Within HISS, a (110)-oriented surface of Pd$_8$Cu [I4/mmm] (11.5 Å thick) is found to have a DOS near E$_F$ (about ±0.2 eV) of 0.733 states/eV per atom.